Computed values

transition-state theory on r2SCAN+rVV10 gives the reaction S-S + HCl → S-Cl + H-S of one molecule with one S-S bond in amorphous-phase GeS2 (at one 2.06 Å bond picked for a low product, with the attacked S bonded to 1 S and 1 Ge, and the leaving S to 1 S and 1 Ge at an angle of 114° to the bond) (remark: not checked against measurements; a learned potential made the glass; may be several orders of magnitude too high; no tunnelling or back reaction) a log10 of the rate constant in s⁻¹ (once the molecule is beside the bond, 25 °C) of -23.3 and a log10 of the rate per bond in s⁻¹ (in equilibrium with the gas at 1 bar, 25 °C) of -23.4.
RPBE//rev-vdW-DF2 predicts that HCl on Al/Ir-terminated IrAl(110) in the presence of preadsorbed chlorine (7.8 × 10¹⁴ atoms/cm²) (1.02 nm² cell) (remark: the same calculation in rev-vdW-DF2 missed its lab check on clean surfaces) has an adsorption energy (negative if bound) of 0.04 eV and a change in adsorption energy from the clean surface (positive if weaker) of 0.06 eV.
harmonic transition-state theory on rev-vdW-DF2 predicts that the surface reaction HCOOH_ads → HCOO_ads + H_ads on Ru(0001) with 4.9 × 10¹⁴ cm⁻² of preadsorbed C2H5 (1.02 nm² cell) (remark: this method missed its lab check on clean surfaces' barriers; the layer has a lower arrangement that the search missed; the search may have missed a lower arrangement of the layer) has a log10 of the forward rate constant in s⁻¹ (200 °C) of 11.2, a log10 of the forward rate constant in s⁻¹ (300 °C) of 11.5, a log10 of the forward rate constant in s⁻¹ (400 °C) of 11.8 and a log10 of the backward rate constant in s⁻¹ (300 °C, per site at unit coverages) of 0.4.
r2SCAN-D4//ωB97X-D3(BJ) predicts that the gas-phase abstraction Al(CH3CH(CH3)O)(CH3)2 + F → Al(CH3C(CH3)O)(CH3)2 + HF has a reaction enthalpy at 298 K of -192.4 kJ/mol.
r2SCAN on r2SCAN+rVV10 geometries predicts that an O atom (in ClHInO; bonded to H and In, and to Ga of the surface; donating an H bond to O) of the adsorbed product of the step O-InCl2* + H2O → O-InCl(OH)* + HCl (earlier: InCl3 monomer binds at O-H and loses Cl as HCl) on amorphous InGaZnO4 surface at a coverage of 6.9 OH per nm² (coverage 0.86 per nm²) (remark: one small patch, and a learned potential made the glass; the surface is metastable, as it has a lower form; the product may have lower forms) has a Bader charge of O (ground state) of -1.29 e, a Bader charge of O (with the core hole, counting its charge) of -0.99 e and an adsorbate's gain of Bader electrons with the core hole (which overstates the charge transfer) of 0.31.
ωB97M-V/C-PCM//B3LYP-D4 gives the aqueous cleavage of the Si-O bond of SiF3-OSiF3 (a cluster model of SiO2) by H3PO4 (3 further explicit waters, etchant at 1 mol/L, associative path) (remark: this method missed its lab check) a Gibbs energy barrier at 25 °C (largest rise from the reactants or any minimum reached first) of 36.5 kJ/mol and a log10 of the Eyring rate per bond in s⁻¹ (25 °C, 1 mol/L of etchant) of 6.4.
B3LYP-D4/C-PCM gives the Ge-Ge bond oxidation of GeH(GeH3)2-GeH3 (germanium cluster model) by peracetic acid with HF in aqueous solution (3 further explicit waters, etchant at 1 mol/L, its parts already together, one-step oxidation) (remark: this method missed its lab check; B3LYP-D4 and ωB97M-V disagree, so the saddle may be misplaced; ωB97M-V's barriers for Ge and SiGe are far above those from measured etch rates) a Gibbs energy rise at 25 °C (between the two points that set ωB97M-V's barrier) of 116.1 kJ/mol.
r2SCAN molecular dynamics predicts that one impact of a neutral 15 eV Ar atom on F- and NH-containing amorphous Si3N4 after atomic rearrangement (incident along the normal, aimed at a point 0.1 Å from the middle of the widest gap between the top atoms, on a line that passes 0.24 Å from H 1.7 Å below the top and 0.37 Å from N 2.5 Å below the top, slab at 0 K, depths below the host's highest atom, negative above it) (remark: one trajectory, not a mean; a learned potential made the glass) has a depth of the projectile (at 57.1 fs) of 1.79 Å, a depth of the projectile (at 79.5 fs) of 1.90 Å, a depth of the projectile (at 117.5 fs) of 1.30 Å, a depth of the projectile (at 172.4 fs) of 0.13 Å, a depth of the projectile (at 195 fs) of -0.44 Å and a depth of the projectile (at 237.7 fs) of -1.57 Å.
B3LYP-D4/C-PCM predicts that the second intermediate in the aqueous cleavage of the Si-N bond of Si(OSiH3)3-NHSiH3 (a cluster model of silicon oxynitride) by HO2⁻ (keeping its O-O bond) (3 further explicit waters, etchant at 1 mol/L, associative path; at this point: adduct) has a Si-N distance (bond to the leaving group) of 1.969 Å.
r2SCAN meta-GGA predicts that a Zn atom (bonded to 4 O; 3.88 Å from the defect) at an O vacancy with one H 2.5 Å away (charge -1; as H on metal; the missing O was bonded to 2 Ga and 2 Zn; the metals nearest to the vacant site are Zn at 1.6 Å, Ga at 2.1 Å, Ga at 2.2 Å, Zn at 2.4 Å and Ga at 3.6 Å) in amorphous oxide of Ga and Zn in the atomic ratio 2:1 (remark: such values missed their lab check; a learned potential made the glass; metals trap two of the electrons) has a quadrupole coupling C_Q of ⁶⁷Zn of -20.8 MHz and a field-gradient asymmetry η of 0.32.
r2SCAN+rVV10 predicts that NH2 adsorbed on AlN(10-10), with one F on each top Al and one H on each top N (coverage 1.08 per nm², intact) has a shortest hydrogen bond (N-H···N, from the surface's H to the acceptor) of 2.21 Å and a largest change in N-H bond length on adsorption of -0.002 Å.
ωB97M-V//r2SCAN+rVV10 gives the reaction Zr* + 4 F* + 3 H2(g) → Zr vacancy + ZrH3F(g) + 3 HF(g) at a top Zr atom (originally bonded to 6 F) on amorphous ZrF4 model (1.39 nm² cell) (remark: r2SCAN+rVV10 missed its lab check on which materials etch; one site of one small amorphous model) an overall reaction energy per atom removed of 9.69 eV.
r2SCAN+rVV10 predicts that a ferroelectric Pca2_1 Hf0.5Zr0.5O2(001) film sandwiched between Ti-terminated TiN(111) electrodes under short-circuit conditions (8 cation planes thick, ordered alloy, rock-salt TiN strained to fit the film, abrupt single-domain model, polarization counted from cubic fluorite, polarized from bottom to top, with one added O atom between cation planes 5 and 6 from the bottom, one per 79 Å², neutral cell, planes counted from the interface that the polarization points away from) (remark: not checked against measurements; the added atom left the layer that it was put in; the film became distorted at an interface) has a density of states at the Fermi level in cation plane 7 of 0.057 per eV per cation and a density of states at the Fermi level in cation plane 8 of 0.33 per eV per cation.
optB88-vdW on rev-vdW-DF2 geometries gives an ordered monolayer of the alcohol C10H5F17O (R-OH → RO* + H*, R = 1H,1H,2H,2H-perfluorodecyl, H* on a surface anion) on pristine MgO(100) (remark: not checked against measurements; a small difference, which magnifies errors; at one density or more, protons moved, so the layer isn't quite the equation's product) a reaction energy per added molecule (on going from 2.84 to 3.25 per nm², negative if favourable) of -3.4 eV and a reaction energy per added molecule (on going from 3.25 to 3.79 per nm², negative if favourable) of -1.6 eV.
r2SCAN-D4/SMD//B3LYP-D4 predicts that the oxidative attack of aqueous ClO⁻ on the Si–Ge bond of the SiH2(OH)–GeH3 cluster model of SiGe (3 further explicit waters, etchant at 1 mol/L, an alternative to the lowest path found, multistep oxidation) (remark: this method missed its lab check; only the oxidant's O transfer was searched, and its Cl transfer may be much faster; ωB97M-V's barriers for Ge and SiGe are far above those from measured etch rates) has a Gibbs energy barrier at 25 °C (largest rise from the reactants or any minimum reached first) of 32.4 kJ/mol.
DFT-LDA gives monoclinic (P21/c) HfO2 with Mg on 6.25% of the cation sites and W on 6.25% of the cation sites (stress-free, one quasi-random Hf28Mg2W2O64 cell) (remark: not checked against measurements) a shortest edge of the pseudocubic cell of 5.034 Å, a middle edge of the pseudocubic cell of 5.120 Å and a longest edge of the pseudocubic cell of 5.199 Å.
DFT (PBEsol) gives the band of the C-C stretch of CH3 bonded to C (mixed with the rock of CH3 bonded to C; the higher in wavenumber of 2 such; 3 modes per cell) at the reacting site after the step O-H* + Hf(OiPr)4 → O-Hf(OiPr)3* + iPrOH on hydroxylated α-cristobalite SiO2(101) (single silanols, 4.9 OH/nm²) (1.6 nm² cell) (remark: not checked against measurements; another conformer than in r2SCAN+rVV10; the product may have lower forms; rough, from few k-points) an infrared intensity (per cell, summed over both in-plane directions) of 69 km/mol.
LAK on r2SCAN geometries predicts that a Zn atom (bonded to 4 O; 2.43 Å from the defect) at interstitial H (charge -1; as a hydroxyl; nearest metals Zn at 2.4 Å, Ga at 2.4 Å, In at 2.7 Å, Zn at 2.8 Å and Zn at 2.8 Å) in amorphous phase of In-Ga-Zn-O with 1:3:2 cation stoichiometry (remark: such values missed their lab check; a learned potential made the glass; metals trap two of the electrons, and in HSE06 such forms are almost never as stable as charge +1) has a quadrupole coupling C_Q of ⁶⁷Zn of -29.1 MHz.
PBE0-D3(BJ)//ωB97X-D3(BJ) predicts that gaseous SbCl2(NiPr2) (name: dichloro(diisopropylamido)antimony) (remark: not checked against measurements) has a vertical ionization energy of 8.09 eV, an adiabatic electron affinity of 1.40 eV and an anion vertical detachment energy of 3.05 eV.
TASK gives In-on-Hf substitutional defect near the amorphous HfO2/amorphous InGa3Zn2O8 heterointerface (5.7 Å into the amorphous HfO2 from interface 2, at a site bonded to 7 O) (remark: one site in one model; a metastable level in HSE06; the glass itself may hold the carrier; involves a charge at which the stack's own anions bond to each other; not converged with the cell's size; the same calculation in HSE06 missed its lab check) a transition level above valence band of amorphous InGa3Zn2O8 (+1/0) of 0.44 eV.
HSE06 on r2SCAN geometries gives an O atom (neighbours Zn at 1.87 Å (which has 3 O), In at 2.15 Å (5 O), In at 2.20 Å (6 O); 2.97 Å from the defect) at an O vacancy with one H 3.0 Å away (charge 0; as H on metal; the missing O was bonded to 2 Ga and 1 Zn; the metals nearest to the vacant site are Zn at 2.1 Å, In at 2.1 Å, In at 2.5 Å, Ga at 3.2 Å and Ga at 3.6 Å) in amorphous phase of In-Ga-Zn-O with 2:3:1 cation stoichiometry (remark: a learned potential made the glass; this form is never the stable one in HSE06) a net s spin on the atom (in its PAW sphere) of 0.010 electrons and a net p spin on the atom (in its PAW sphere) of 0.086 electrons.
r2SCAN-D4//ωB97X-D3(BJ) predicts that the gas-phase dissociative electron attachment e⁻ + Zr(SiMe3)(OMe)3 → Zr(OMe)3 + SiMe3⁻ (remark: not checked against measurements) has a thermochemical threshold energy at 0 K of 1.63 eV.
PBEsol on r2SCAN+rVV10 geometries gives a slab of Pca2_1 Hf0.5Zr0.5O2(111) in contact on both sides with the (111) surface of short-circuited rhodium electrodes (6 cation planes thick, ordered alloy, fcc Rh strained to fit the film, abrupt single-domain model, polarization counted from cubic fluorite, with 1 O added for each outermost cation at its top interface) (remark: not checked against measurements; such voltages were far off in lab checks, mostly with the wrong sign) a built-in voltage (top electron barrier minus bottom, at zero displacement field) of 0.57 V.
r2SCAN meta-GGA gives titanium-doped germanium (Fd-3m) with a substitutional dopant concentration of 6.8×10²⁰ cm⁻³ (1.56 at.%) (periodic array of neutral dopants, at the undoped r2SCAN lattice, no spin-orbit coupling, conduction band edge taken at L) (remark: not checked against measurements) a shift of the valence band edge on doping (aligned at the host's cores) of -0.164 eV, a spectral weight kept by the valence band edge of 84 %, a share of the valence band edge on Ti of 9.8 %, a shift of the conduction band edge on doping (aligned at the host's cores) of 0.071 eV, a spectral weight kept by the conduction band edge of 86 % and a share of the conduction band edge on Ti of 0.3 %.